First-principles data

| formula | system | method | remark | result |
|---|---|---|---|---|
| an O vacancy with added F near the interface of amorphous HfO2 on amorphous Al2O3 | 1.9 Å into the amorphous Al2O3 from interface 1 | DFT-r2SCAN | one site in one model; a lower structure may be missing; not checked against measurements | binding energy (positive if bound) relative to interstitial F 5.5 Å into the amorphous Al2O3 (Fermi level at the VBM of amorphous HfO2) 2.20 eV; binding energy (positive if bound) relative to interstitial F 5.5 Å into the amorphous Al2O3 (Fermi level at mid-gap of amorphous HfO2) 2.20 eV |
| V_O–F complex near the interface of Al2O3 with Ga-terminated GaAs(001) | 0.1 Å into the amorphous Al2O3 from interface 1, the upper cation-terminated (001) face of GaAs against Al2O3 | DFT-r2SCAN | one site in one model; includes a wider rearrangement of the stack; a lower structure may be missing; not checked against measurements | binding energy (positive if bound) relative to interstitial F 5.5 Å into the amorphous Al2O3 (Fermi level at the VBM of GaAs) 0.85 eV; binding energy (positive if bound) relative to interstitial F 5.5 Å into the amorphous Al2O3 (Fermi level at mid-gap of GaAs) 0.85 eV; binding energy (positive if bound) relative to interstitial F 5.5 Å into the amorphous Al2O3 (Fermi level at the CBM of GaAs) 0.85 eV |